Formula & Symmetry & Case & Method & Remark & Result \\
\hline
fluorinated monoclinic HfO2(-111), with 18.3 F per nm² & - & one impact of a neutral 25 eV Ar atom, incident at 30° from the normal, on a line that passes 1.72 Å from F 1.0 Å above the top and 1.09 Å from Hf 0.5 Å below the top, slab at 0 K, at the moment of the greatest force on the projectile & PBEsol on r2SCAN geometries & not checked against measurements; one trajectory, not a mean & E_pot relative to the resting slab plus the isolated projectile 9.23 eV \\
amorphous mixed oxide of indium, gallium and zinc in the atomic proportions 3:1:1 & - & 12 non-hydroxyl O atoms (those within 4 Å of the defect) at interstitial H (charge +1; as a hydroxyl; nearest metals In at 2.5 Å, Ga at 2.6 Å, In at 2.7 Å, In at 2.7 Å and In at 2.7 Å) & r²SCAN & not checked against measurements; a learned potential made the glass; without the cell's charged background, about 0.2 eV higher per unit of positive charge & initial-state ⟨EB(defect) − EB(no defect)⟩ for the O 1s level of the same atoms 0.14 eV \\
InAl3As4 & P-43m & interstitial Co, an ordered alloy & HSE & a lower state may be missing; this method missed its lab check & lower end of the stable charge-state range 0.00 e \\
alpha-cristobalite SiO₂ (101) surface carrying 4.9 × 10¹⁴ single silanols/cm² & - & band of the symmetric C-H stretch of CH3 bonded to C (mixed with the symmetric C-H stretch of CH2 bonded to C and N; 2 modes per cell) at the reacting site after the step O-H* + SiMe3(NEt2) → O-SiMe2(NEt2)* + CH4, slab model with a cell area of 1.6 nm² & rev-vdW-DF2 & such values missed their lab check in r2SCAN+rVV10; the product may have lower forms & intensity-weighted mean harmonic frequency 2943 cm-1 \\
Ta(110) (clean surface) & - & ordered monolayer of the alcohol C12H26O (R-OH → RO* + ½ H2, R = dodecyl), 3.72 molecules/nm², 2 per cell & rev-vdW-DF2 & this kind of calculation missed its lab check & film thickness from the topmost atom of the uncoated substrate to the topmost atom of the monolayer, ignoring hydrogen 11.5 Å \\
interstitial Re inside the layer in free-standing monolayer 2H-MoS2 & - & - & r2SCAN+rVV10 + spin-orbit coupling & the same atoms are lower as another defect; such values missed their lab check & (0/+1) charge transition level above the VBM 0.64 eV; (0/+1) charge transition level below the CBM 1.09 eV; Fermi-level position of the +1/0 charge-state transition, with the vacuum level as zero -5.48 eV; (−1/0) charge transition level above the VBM 1.69 eV; (−1/0) charge transition level below the CBM 0.04 eV; Fermi-level position of the 0/-1 charge-state transition, with the vacuum level as zero -4.44 eV \\
Rh in place of one Ru atom 3.0 Å below the Ru(10-10) surface & - & - & BEEF-vdW on rescaled rev-vdW-DF2 geometries & the same calculation in rev-vdW-DF2 missed its lab check on pure metals & E_sub (Rh replacing Ru, solid Rh and Ru as references) 0.05 eV; segregation energy ΔE_seg referenced to a like site 4.6 Å beneath the surface (negative values favour this site) 0.09 eV \\
first transition state in the aqueous cleavage of the Si-O bond of Si(CH2CH2CF3)(OH)2-OSiH3 (a cluster model of a low-k film or a silane's monolayer) by HF2⁻ & - & 3 further explicit waters, etchant at 1 mol/L, associative path; at this point: Si-F forms & ωB97M-V/SMD//B3LYP-D4 & - & Wiberg bond order (WBO) of the silicon–oxygen bond to the leaving group 0.60; central Si atomic charge (IAO) 1.81 e; IAO partial charge of the leaving oxygen atom -1.02 e; Wiberg bond index of the forming Si–F bond 0.25 \\
Si & Fd3̄m, no. 227 & interstitial C at a vacancy Frank partial dislocation, Burgers vector 1/3⟨111⟩, line along ⟨110⟩, fault plane (111), core structure: 5/7 ring, with every atom fourfold, one defect per 15.4 Å of line & r²SCAN & - & dNN(C) at the dislocation core, q = 0 1.89 Å; q_Löwdin(C) at the dislocation core, defect charge q = 0 -0.89 e; distance of the lowest-energy site from the dislocation core centre, charge state 0 0.9 Å; Voronoi excess volume, before segregation, of its most favourable core site at charge 0 0.8 % \\
amorphous mixed oxide of indium, gallium and zinc in the atomic proportions 1:4:1 & - & O atom (bonded to 2 In and 1 Ga; to 2 In and 2 Ga without the defect; 2.33 Å from the defect) at an O vacancy (charge +2; the missing O was bonded to 1 In, 2 Ga and 1 Zn; nearest metals Ga at 1.9 Å, Zn at 2.2 Å, In at 2.3 Å, Ga at 2.4 Å and Ga at 3.5 Å) & HSE06 on r2SCAN geometries & such values missed their lab check; a learned potential made the glass; includes a lasting rearrangement of the glass & electric quadrupole coupling constant C_Q of the O-17 nucleus 3.29 MHz \\
Ru substituting for Al at the Σ7 (321)[-111] symmetric tilt grain boundary in CsCl-type NiAl & - & 1.09 solute atoms per nm² & LAK + Landauer transport & the same calculation in r2SCAN missed its lab check on pure metals' clean boundaries; may not be converged & ΔRA relative to the clean boundary 0.188 fΩ m²; resistance-area product 0.978 fΩ m²; mean electron reflection probability 50.5 %; specific Landauer conductance (per unit area) 0.5162 ×10¹⁵ S/m² \\
gas-phase reaction Cu(dmamp) → Cu + dmamp & - & dmamp: 1-dimethylamino-2-methyl-2-propoxo & CCSD(T)//PBE0-D3(BJ) & not checked against measurements; the program warned about an electronic state & BDE at 298 K 348.6 kJ/mol \\
the reaction Mo((CH3)3CN)2(N(CH3)2)2* → Mo((CH3)3CN)2(CH3NCH2)(N(CH3)2)* + H* on Mo(321) precovered with 5.4 Si per nm² & - & 1.67 nm² cell & optB88-vdW//rev-vdW-DF2 & the same calculation in rev-vdW-DF2 missed its lab check on clean surfaces' barriers; the clean surface's value is doubtful & ETS(covered) − ETS(clean), both relative to the gas phase 1.77 eV \\
wurtzite GaN & - & Mn(Ga)-Beᵢ complex, charge +1, Cs symmetry, local vibrational mode: the 7th highest of 7, in a phonon gap & r²SCAN & its lab check passed, but had no case like this & ν_harm 453 cm-1; harmonic vibrational frequency with one ¹⁴N atom 1.73 Å from the defect's Be replaced by ¹⁵N 446 cm-1 \\
amorphous Co65Mo35 & - & melt-quenched, begun with parallel moments, atoms at rest, two spin channels in parallel & LDA + Kubo-Greenwood on PBEsol geometries & the same calculation in PBEsol missed its lab check on glasses; spin mixing could raise it; a learned potential made the glass & ρ_res 105 μΩ cm \\
layered hexagonal Al₀.₇₅Sc₀.₂₅N with Zr donors on 6.25% of the cation sublattice and compensating metal-site vacancies on 2.08% of it, flat layers imposed & - & in-plane lattice fixed to that of wurtzite (0001) at +1% biaxial strain, one Al₃₂Sc₁₂Zr₃N₄₈ special quasirandom structure & r2SCAN+rVV10 & not checked against measurements & a 3.308 Å; unit-cell parameter c 4.457 Å \\
Ni atom inserted into amorphous As₂Se₃ & - & in charge state 0, mean value across supercells & r2SCAN+rVV10 on r2SCAN geometries & not checked against measurements; a learned potential made the glass; the guest binds to a flaw of the glass in some cells & energy barrier to migrate 10 Å from the most stable site 1.34 eV \\
hydroxylated anatase TiO2(001), with 4.7 terminal OH per nm² & - & reaction O-H* + O-Ti(NEtMe)3* → (O)2Ti(NEtMe)2* + HNEtMe (later ligand exchange; following O-H* + Ti(NEtMe)4 → O-Ti(NEtMe)3* + HNEtMe; the grafted Ti is bonded to one O of the surface), 1.28 nm² cell & r2SCAN+rVV10 & may be largely strain; the starting surface has a lower form & product-state bond length of the newly formed Ti–O bond 1.88 Å \\
titanium nitride (TiN) & Fm3̄m, no. 225 & random substitution of titanium by molybdenum, 2.9 defects per 100 lattice sites, i.e. 6% of the Ti sublattice & r2SCAN on PBEsol geometries & - & approximate relative contribution of titanium to the PDOS at EF 82 %; approximate relative contribution of nitrogen to the PDOS at EF 11 %; approximate relative contribution of molybdenum to the PDOS at EF 6 % \\
amorphous In-Ga-Zn oxide (In:Ga:Zn = 1:3:2) & - & Zn atom (bonded to 4 O; 3.23 Å from the defect) at interstitial H (charge -1; as a hydroxyl; nearest metals Zn at 2.6 Å, Zn at 2.7 Å, Ga at 2.7 Å, In at 2.8 Å and Ga at 2.9 Å) & r²SCAN & not checked against measurements; a learned potential made the glass; metals trap two of the electrons, and in HSE06 such forms are almost never as stable as charge +1; without the cell's charged background, about 0.2 eV higher per unit of positive charge; with the core hole its sign may differ & initial-state Zn 1s binding energy relative to the average for zinc in the defect-free film -0.25 eV; Zn 1s binding energy shift without final-state effects, relative to the same atom in the absence of the defect 0.14 eV \\
HfO₂ (polar orthorhombic, No. 29) doped with Sr and Mo on 6.25% and 6.25% of the cation sites respectively & - & no applied stress, one quasirandom Hf₂₈Sr₂Mo₂O₆₄ supercell, single-domain homogeneous reversal, Pbcm-mediated, O crossing from one side of the cation planes to the other & r2SCAN+rVV10 & not checked against measurements & ferroelectric switching barrier 137.5 meV per formula unit; relative energy of the reversed state (initial state = 0, dopants not redistributed) 3.8 meV per formula unit; spontaneous polarisation along c, taken as half the switched charge 68.6 μC cm⁻² \\
wurtzite ZnO & P63mc & Sn on Zn's site, net spin 0 μB at charge +2 and 1 μB at charge +1 & HSE & - & configuration coordinate displacement ΔQ for the +2/+1 transition 1.10 amu^½ Å; largest atomic displacement between the +2 and +1 charge states 0.09 Å \\
homogeneous gas reaction in which MoCl₄ and GeH₄ swap ligands to yield MoHCl₃ and GeH₃Cl & - & - & r2SCAN-D4//ωB97X-D3(BJ) & not checked against measurements & 298 K activation enthalpy for the triplet channel measured from the separated-reactant asymptote 101.7 kJ/mol \\
an N vacancy with added F near the interface of Al2O3 on Al0.25Ga0.75N(0001) & - & 4.0 Å into the Al0.25Ga0.75N from interface 1, the Ga face, (0001), of Al0.25Ga0.75N against Al2O3 & r²SCAN & one site in one model; not checked against measurements & F dissociation energy to an interstitial site 5.1 Å into Al₀.₂₅Ga₀.₇₅N, EF at EV of Al₀.₂₅Ga₀.₇₅N (positive if bound) 7.45 eV; dissociation energy to interstitial F 5.1 Å inside the Al₀.₂₅Ga₀.₇₅N, Fermi level at the middle of the Al₀.₂₅Ga₀.₇₅N band gap 4.64 eV; F binding energy, interstitial reference 5.1 Å into the Al₀.₂₅Ga₀.₇₅N (positive = bound), n-type limit with EF at the Al₀.₂₅Ga₀.₇₅N CBM 3.48 eV \\
shorted parallel-plate capacitor made of (0001)-oriented WZ Zn₀.₆₇Mg₀.₃₃O and (111)-oriented, carbon-terminated TaC electrodes & - & single-domain ordered alloy film of 8 cation planes, less abundant cation in zigzag chains, atomically sharp contacts to rock-salt TaC strained to the film, first plane at the interface P points away from & r2SCAN+rVV10 & not checked against measurements & LDOS at EF (cation plane 7) 0.00039 per eV per cation; LDOS at EF (cation plane 8) 0.011 per eV per cation \\
nonpolar orthorhombic Pbcn polymorph of HfO₂ in which Al occupies 3.12% of the metal positions and H occupies 1.56% of the anion positions & - & stress-free, Hf₃₁AlO₆₃H SQS supercell, one configuration & r2SCAN+rVV10 & - & crystal volume per cation-sublattice site 36.16 Å3 \\
S diffusion along the coincidence interface of Ir(111) with bcc Ta(110) & - & coincidence lattice with 6:5 surface cells, θ = 19.5°, ε(Ta) = 0.8%, -1.3% & r²SCAN & this method missed its lab check; an idealized interface; metastable, as the host can rebuild around the defect; may depend on the cell's width; the defect probably lies lower away from the interface & minimum activation energy over directions, referenced to bulk diffusion -2.17 eV; Qgb,min − Q_bulk + E_seg -3.76 eV \\
Hf on Nb's site in amorphous Ni60Nb40 & - & mean over sites & PBEsol on r2SCAN geometries & the same calculation in r2SCAN missed its lab check; a learned potential made the glass; only 2 sites gave a value; sites were chosen for an easy hop of the host's atom & vacancy-hop activation energy relative to Nb self-diffusion (migration barrier difference minus binding energy) -0.46 eV \\
ZrAl intermetallic & Cmcm, no. 63 & added Zr atom, in an Al site, the original Al pushed off it & RPBE + defect scattering theory & not checked against measurements; less reliable, as a host atom has left its site; may depend on the cell's size; another form may be the real one & Δρ0,avg/c in the dilute limit 60.2 μΩ cm per at.% \\
adsorbate-free MgO(100) & - & ordered monolayer of the amine C18H39N (R-NH2 → RNH2*, R = octadecyl), 4.55 molecules/nm², 2 per cell & BEEF-vdW on rev-vdW-DF2 geometries & this kind of calculation missed its lab check; such changes were mostly too negative & work function shift ΔΦ on coating (vacuum-level step, excluding band bending) -1.50 eV \\
niobium silicide (NbSi₂) & P6₂22, no. 180 & Pd(Nb) defect & optB86b-vdW on r2SCAN geometries & not checked against measurements & Pd impurity formation energy, referenced to bulk Pd and bulk Nb 1.83 eV \\
amorphous Ga-Zn oxide (Ga:Zn = 2:1) & - & O atom (bonded to 2 Ga and 1 Zn; 3.48 Å from the defect) at interstitial H (charge -1; as a hydroxyl; nearest metals Zn at 2.2 Å, Zn at 2.5 Å, Ga at 2.5 Å, Ga at 2.7 Å and Ga at 2.7 Å) & HSE06 on r2SCAN geometries & such values missed their lab check; a learned potential made the glass; the structure isn't a minimum in HSE06; metals trap two of the electrons; includes a lasting rearrangement of the glass & electric quadrupole coupling constant C_Q of the O-17 nucleus 5.41 MHz \\